DFT results

According to HSE06 on r²SCAN geometries, an In atom (bonded to 5 O; 3.77 Å from the defect) at an O vacancy holding one H (charge +1; as H on metal; the missing O was bonded to 1 In, 1 Ga and 1 Zn; nearest metals Ga at 1.6 Å, Zn at 2.1 Å, In at 2.5 Å, Zn at 3.0 Å and In at 3.6 Å) in low-density amorphous structure of InGaZnO4 at 5.24 grams per cubic centimetre (remark: such values missed their lab check, which had only other elements; a learned potential made the glass) has a quadrupole coupling C_Q of ¹¹⁵In of 212 MHz.